rev-vdW-DF2//r2SCAN+rVV10 gives the etch step (*O)3Si(OH) + HCl(g) → (*O)3SiCl + H2O(g) (HCl replacing OH) on α-quartz SiO2(10-10) with 7.6 vicinal silanols per nm² (1.31 nm² surface cell) (remark: r2SCAN+rVV10 missed its lab check on barriers) an E(TS) − E(adsorbed reactants) of 1.34 eV, a transition-state energy relative to the separated reactants of 0.96 eV and an E(TS) − E(adsorbed products) of 0.98 eV.
HSE06-D3(BJ)//r2SCAN+rVV10 gives the reaction SiH3CH3(g) → SiH2CH3* + H* (dissociative adsorption) at two neighbouring top atoms (bare Si and bare Si) on otherwise H-covered Si(111) (1.15 nm² cell) (remark: r2SCAN+rVV10 missed its lab check on barriers) a surface reaction barrier from the adsorbed reactant, E_act of 0.17 eV, a transition-state energy relative to the separated reactants of -0.23 eV, an E_a,rev of 2.45 eV and an overall activation energy, largest rise from any state to a later one of 0.17 eV.
r2SCAN+rVV10 gives the reaction O-SiMe3* + AlMe3 → O-AlMe2* + SiMe4 (inhibitor's displacement; following O-H* + SiMe3(NMe2) → O-SiMe3* + HNMe2; the grafted Si is bonded to one O of the surface) on hydroxyl-covered α-Al2O3(0001) surface bearing 15.3 bridging OH groups nm⁻² (1.37 nm² surface cell) (remark: not checked against measurements; a higher saddle may lie on the way; other bonds change too) a surface reaction barrier from the adsorbed reactant, E_act of 2.18 eV, a transition-state energy relative to the separated reactants of 1.51 eV, a reverse activation barrier measured from the adsorbed final state of 3.08 eV and an overall activation energy, largest rise from any state to a later one, with desorption included of 2.18 eV.
RPBE//r2SCAN+rVV10 predicts that the reaction BH2* → BH* + H* (decomposition of an adsorbed fragment; the group's H moves to a surface Si atom that is three or more bonds from its site, and its B atom bonds to a surface Si atom that is two bonds from its site) at the two atoms of one dimer (Si-BH2 and Si-H) on otherwise clean Si0.5Ge0.5(001)-(2×1) strained to the Si lattice constant (−2.0%) (2.36 nm² surface cell) (remark: r2SCAN+rVV10 missed its lab check on barriers; a state with two lone dangling bonds may have a lower, spin-polarized form; one random arrangement of the alloy; the surface rearranged as it relaxed) has a barrier height of 2.15 eV and an E_a,rev of 2.13 eV.
r2SCAN+rVV10 predicts that the reaction Ru(C6H6)(chd·H)* + H2 → RuH(C6H6)* + chd·H2 on amorphous Si3N4 with 4.3 NH2 and 4.3 NH per nm², carrying the product of N-H* + Ru(C6H6)(chd) → N-Ru(C6H6)(chd·H)* (1.16 nm² supercell) (remark: not checked against measurements; a lower path may exist; a spin crossing wasn't calculated; its edge-sharing tetrahedra may be unusually reactive; one patch of a glass that a learned potential made; the precursor's own reaction is doubtful; the slab has a lower form) has an E_TS − E_IS, with the adsorbed state as initial state (IS) of 0.41 eV and a transition-state energy relative to the separated reactants of 0.29 eV.